AlMoO4 in Cmmm, (311) slab, O-terminated, with O and AlMo beneath, from the bulk band edges | r2SCAN+U | ionization potential: 7.41 eV
SBN50 (BaSrNb4O12) in P4/mmm, (001) slab, terminated by half a layer of BaO2, with Nb2O4 beneath, from the bulk band edges | DFT (r2SCAN) | electron affinity (EA): 3.62 eV
CsGaTe2 in C2/c, (001) slab, terminated by 2 Te, with Cs beneath | r2SCAN+rVV10 | outward shift δz of outer Te atoms with respect to mid-slab: 0.06 Å
zinc platinocyanide (ZnPt(CN)4) in P42/mcm, (102) slab, terminated by N (out of CN), with C (out of CN) and CN beneath, from the bulk band edges | DFT (r2SCAN) | electron affinity (EA): 3.11 eV
SrMgGe in Pnma, B_Ge center, in the growth that favours it most | r2SCAN with HSE06 band edges | defect formation enthalpy with the Fermi energy at midgap: 2.04 eV
YRh4Si2 in Pnma, (001) surface, ending in 2 Rh over Y | DFT (r2SCAN) | surface energy σ: 1.83 J/m²
K2Zr(BO3)2 in R-3m, K on Zr's site | hybrid DFT (HSE06) | (2-/3-) CTL above the VBM: 1.53 eV | (2-/3-) CTL below the CBM: 3.77 eV
Be2GeSiP4 in I-4, C on P's site | r2SCAN with HSE06 band edges | (0/-) CTL above the VBM: 0.06 eV | (0/-) CTL below the CBM: 1.52 eV
sinoite (disilicon dinitride oxide), F_O-V_O complex | DFT (r2SCAN) (remark: at or just beyond a band edge in HSE06) | (2-/3-) CTL above the VBM: 6.00 eV
Sr(VO)2(PO4)2 in Fdd2, (010) surface, ending in V over 2 O, from the bulk band edges | hybrid DFT (HSE06) | ionization potential: 8.80 eV
zinc-blende SiGe in F-43m, P on Si's site next to interstitial H, an ordered alloy | hybrid DFT (HSE06) (remark: P_Si(+1) can rearrange into a lower defect) | pairing energy for (P_Si–H_i)^{0} from P_Si^{+} + H_i^{-} (positive if bound): 0.43 eV
α-Bi2O2(SeO3) in Aem2, N_O center, site 8d at 0.42 0.15 0.17 | r2SCAN+rVV10 with HSE06 band edges | ZPL of the conduction-band-to-defect transition (initial charge state 0): 2.98 eV | structural relaxation energy after a defect of charge 0 captures an electron: 0.97 eV | mean phonon energy of the q → q − 1 electron-capture transition with q = 0: 47 meV | lower-bound estimate of the Huang–Rhys parameter S for electron trapping in charge state 0: 20.5 | classical ΔEb for nonradiative electron capture at charge 0: 1.04 eV | photoluminescence peak energy for radiative recombination of a conduction-band electron with the defect in charge state 0: 2.01 eV
Sr2LaSbO6 in P21/c, (010) slab, O-terminated, with O and SrO beneath, from the bulk band edges | hybrid DFT (HSE06) | electron affinity (EA): 1.17 eV
inverse spinel dizinc stannate in Imma, F_O center, site 8h at 0 0.02 0.23, in the growth that favours it most | r2SCAN with HSE06 band edges | formation energy E_f of the defect with charge +1 for a Fermi level at the top of the valence band: -2.22 eV | formation energy E_f of the defect with charge 0 for a Fermi level at the top of the valence band: 0.57 eV
zircon-type scandium orthovanadate in I41/amd, Zr_Sc center | hybrid DFT (HSE06) (remark: further charges may be stable) | PL band width W(300 K) for hole capture by the 0 state: 0.79 eV
KTcBr5 in P-1 | r2SCAN+rVV10 | hull distance: 54 meV atom⁻¹ | E_coh: 3.11 eV per atom | volumetric mass density: 4.27 g/cm³
GeO2, Pd migration by the interstitial mechanism, α-quartz, charge +2 | RPA+ on r2SCAN's orbitals (remark: this method missed its lab check) | migration energy barrier in the [0 0 1] direction: 0.89 eV
ordered Ga0.5Al1.5O3 in R-3, (10-11) slab, GaO-terminated, with O beneath, from the bulk band edges | hybrid DFT (HSE06) | ionization potential: 7.95 eV
r-BS in R-3m, F on S's site | r2SCAN+rVV10 with HSE06 band edges | no. of unpaired electrons for defect charge +1: 0.00 | no. of unpaired electrons for defect charge 0: 1 | no. of unpaired electrons for defect charge -1: 0.00
Ce3IBr7 in P3m1 | r2SCAN+rVV10 | μ_0M_s: 0.11 T | spin polarization at the Fermi level: 100 %
Cr2P5O16 in P2/c, (010) surface, ending in 2 P over 4 O, from the bulk band edges | hybrid DFT (HSE06) | electron affinity (EA): 7.40 eV
spinel Y2MgS4, Mg_Y center, in the growth that favours it most | r2SCAN with HSE06 band edges | formation energy E_f of the defect with charge +2 for a Fermi level at the top of the valence band: 0.66 eV | formation energy E_f of the defect with charge 0 for a Fermi level at the top of the valence band: 1.47 eV | formation energy E_f of the defect with charge -1 for a Fermi level at the top of the valence band: 2.11 eV
corundum (aluminum(III) oxide), F_O-La_Al complex | hybrid DFT (HSE06) (remark: some electrons of F_O–La_Al(-2) may be the host's own) | pairing energy for Fermi energy at the conduction band edge (positive if bound): 2.23 eV
BaSn3O4 in P-62c, (11-20) slab, Sn-terminated, with Sn and 2 O beneath and, on the other side, BaO-terminated, with Sn beneath | DFT (r2SCAN) | surface energy averaged over both terminations: 0.45 J/m² | lowest empty surface level below the bottom of the conduction band: 0.49 eV | isotropic part of the mean tensile surface stress: -0.1 N/m
SrPt2Al in R-3m, (10-11) surface, ending in half a plane of Sr over Pt | DFT (r2SCAN) | surface energy σ: 1.16 J/m²
Li4Ce3Ge4 in Immm, (100) slab, Li4Ce3Ge4-terminated, with Li4Ce3Ge4 beneath | DFT (r2SCAN) | surface energy σ: 1.15 J/m²
inverse perovskite Ca3SnO, (100) slab, terminated by half a layer of Ca2O, with CaSn beneath | DFT (r2SCAN) (remark: The ionisation energy lies outside the usual range, so it may be wrong) | azimuthally averaged tensile surface stress: 0.4 N/m
Ba3In2P4 in C2/c, P vacancy, site 8f at 0.16 0.09 0.57 | r2SCAN+rVV10 with HSE06 band edges | PL band width W(300 K) for hole capture by the 0 state: 0.33 eV
calcium zinc oxysulfide (CaZnOS) in P63mc, V_Zn center, in the growth that favours it most | r2SCAN with HSE06 band edges | formation energy E_f of the defect with charge -2 for a Fermi level at the top of the valence band: 5.86 eV
cubic cadmium(II) telluride, As_Te-P_Te complex | hybrid DFT (HSE06) (remark: a lower state of As_Te–P_Te(+1) may be missing) | metastable (+/0) CTL above the VBM: 0.60 eV | metastable (+/0) CTL below the CBM: 0.91 eV
InGaZnO4 in P2/m, Li on Zn's site next to a vacancy of Ga, an ordered alloy | hybrid DFT (HSE06) (remark: Li_Zn–v_Ga(-3) can rearrange into a lower defect; Li_Zn–v_Ga can rearrange into a lower defect) | metastable (2-/3-) CTL above the VBM: 1.87 eV | metastable (2-/3-) CTL below the CBM: 1.11 eV
MoMn2P12 in C2/c, (10-1) slab, P-terminated, with 3 P beneath, from the bulk band edges | DFT (r2SCAN) | ionization potential: 5.39 eV